DFT results

SrGa4 in I4/mmm by DFT (r2SCAN) → density of states within about 0.2 eV of the Fermi level 0.186 states/eV per atom
Ni6Ge2P in P-62m, +2% (0001) biaxial strain, out-of-plane dimension fixed by DFT (LDA) → density of states within about 0.2 eV of the Fermi level 0.229 states/eV per atom, energy relative to the unstrained cell 13.58 meV/atom, mean in-plane stress, positive in tension 9.107 GPa
AgIn3 in P63/mmc by DFT-PBEsol (remark: doubtful) → density of states within about 0.2 eV of the Fermi level 0.408 states/eV per atom
WSnPtSe6 in P3m1, at 0.5 GPa by DFT-PBEsol → density of states within about 0.2 eV of the Fermi level 0.197 states/eV per atom
V3NbC4 in Cmmm, on the lattice of Ta3NbC4 by DFT-PBE → density of states within about 0.2 eV of the Fermi level 0.656 states/eV per atom
Fe2Pt2Ni in I4mm by DFT (LDA) → density of states within about 0.2 eV of the Fermi level 1.107 states/eV per atom, spin polarisation near the Fermi level -20.67 %, largest spin moment on one atom 2.648 μB
γ-nickel by PBE+rVV10L → density of states within about 0.2 eV of the Fermi level 1.673 states/eV per atom, mean Fermi velocity 2.793 10⁵ m/s, spin polarisation near the Fermi level -79.27 %, shear modulus (Hill average) 97.98 GPa, Young's modulus (Hill average) 253.7 GPa, elastic constant C11 285.7 GPa [experiment: shear modulus = 73 GPa (approximate, depends on sample preparation), Young's modulus = 199.5 GPa (soft), C11 = 250 GPa (rounded values)]
LuDyFe4 in F-43m, +1.2% biaxial strain in the (001) plane by SCAN → density of states within about 0.2 eV of the Fermi level 0.925 states/eV per atom, spin polarisation near the Fermi level -41.70 %, largest spin moment on one atom 5.430 μB
ZrTe2 (zirconium ditelluride), sheet by DFT (LDA) → density of states within about 0.2 eV of the Fermi level 0.345 states/eV per atom
MoW2Nb in P2/m by TPSS → density of states within about 0.2 eV of the Fermi level 0.418 states/eV per atom, mean Fermi velocity 7.590 10⁵ m/s
Ga8ScCa in C2/m, shear strain of +2.25% between the [001] and [010] directions by DFT-PBE (remark: doubtful) → density of states within about 0.2 eV of the Fermi level 0.412 states/eV per atom
InH2F in P4/mmm, under uniaxial strain of +0.75% in the [001] direction by DFT (LDA) → density of states within about 0.2 eV of the Fermi level 0.070 states/eV per atom, energy relative to the unstrained cell 0.673 meV/atom, uniaxial stress, positive in tension 1.870 GPa
alpha-iron by DFT (LDA) → density of states within about 0.2 eV of the Fermi level 0.989 states/eV per atom, mean Fermi velocity 4.252 10⁵ m/s, spin polarisation near the Fermi level 35.66 %, shear modulus (Hill average) 118.6 GPa, Young's modulus (Hill average) 307.6 GPa, elastic constant C11 357.4 GPa [experiment: shear modulus = 82 GPa (polycrystal, electrolytic), Young's modulus = 200 GPa (α), C11 = 237 GPa (α, bcc, single crystal, 298 K)]
B2 RuSc in Pm-3m, -3.6% strain along the [001] axis, no transverse cell relaxation by DFT-PBE → density of states within about 0.2 eV of the Fermi level 0.904 states/eV per atom, mean Fermi velocity 5.164 10⁵ m/s, energy relative to the unstrained cell 18.34 meV/atom, uniaxial stress, positive in tension -9.955 GPa
VInSrO4 in I4mm, in the unit cell of SrInCrO4 by DFT (r2SCAN) → density of states within about 0.2 eV of the Fermi level 0.355 states/eV per atom
rock-salt tin monophosphide in Fm-3m by WC → density of states within about 0.2 eV of the Fermi level 0.337 states/eV per atom, mean Fermi velocity 13.39 10⁵ m/s
rock-salt HfN in Fm-3m, +1.5% biaxial strain in the (001) plane by DFT (r2SCAN) → density of states within about 0.2 eV of the Fermi level 0.299 states/eV per atom, mean Fermi velocity 10.94 10⁵ m/s, mean in-plane stress, positive in tension 9.409 GPa
MoNbS4 in P-6m2 by DFT (LDA) → density of states within about 0.2 eV of the Fermi level 0.424 states/eV per atom
ZnSiN2 in P-6m2 by vdW-DF-cx → density of states within about 0.2 eV of the Fermi level 0.270 states/eV per atom, mean Fermi velocity 5.125 10⁵ m/s
TiWSi2 in P-6m2 by DFT-PBE → density of states within about 0.2 eV of the Fermi level 0.436 states/eV per atom, mean Fermi velocity 4.436 10⁵ m/s
NbWC in P3m1 by DFT-PBEsol → density of states within about 0.2 eV of the Fermi level 0.355 states/eV per atom, mean Fermi velocity 6.379 10⁵ m/s, Drude plasma energy (mean over directions) 5.679 eV, Drude plasma energy (in the basal plane) 5.462 eV, Drude plasma energy (along c) 6.091 eV, resistivity times mean free path, ρλ (mean over directions) 10.61 10⁻¹⁶ Ω m²
Pb3SnCGe3 in Cm by SCAN (remark: doubtful) → density of states within about 0.2 eV of the Fermi level 0.131 states/eV per atom
GeGaInSe4 in I-4m2 by DFT-PBEsol → density of states within about 0.2 eV of the Fermi level 0.286 states/eV per atom
Ga4Na in I4/mmm, -3.6% (001) biaxial strain, out-of-plane dimension fixed by DFT-PBE → density of states within about 0.2 eV of the Fermi level 0.196 states/eV per atom, energy relative to the unstrained cell 14.90 meV/atom, mean in-plane stress, positive in tension -3.770 GPa
Nb4N in Pm-3m by DFT-PBEsol → density of states within about 0.2 eV of the Fermi level 0.957 states/eV per atom
V2SSe3 in P3m1 by DFT (r2SCAN) → density of states within about 0.2 eV of the Fermi level 0.206 states/eV per atom, spin polarisation near the Fermi level -43.70 %, largest spin moment on one atom 0.971 μB
TlWNa2F6 in Fm-3m by rev-vdW-DF2 → density of states within about 0.2 eV of the Fermi level 1.464 states/eV per atom
GaInBN3 in I4mm by DFT-PBE → density of states within about 0.2 eV of the Fermi level 0.135 states/eV per atom
TiNbN2 in I41/amd by DFT (r2SCAN) → density of states within about 0.2 eV of the Fermi level 0.452 states/eV per atom, energy relative to the P2/m structure 6.83 meV/atom
SnPbNb6 in Pm-3 by WC → density of states within about 0.2 eV of the Fermi level 1.380 states/eV per atom
Au2CaBaSi2 in Pmm2, under uniaxial strain of -4.5% in the [001] direction by DFT-PBE → density of states within about 0.2 eV of the Fermi level 0.564 states/eV per atom
CoRuBr6 in P-31m by DFT (LDA) (remark: doubtful: the smearing may have much effect on the result) → density of states within about 0.2 eV of the Fermi level 0.742 states/eV per atom, spin polarisation near the Fermi level -51.28 %, largest spin moment on one atom 0.436 μB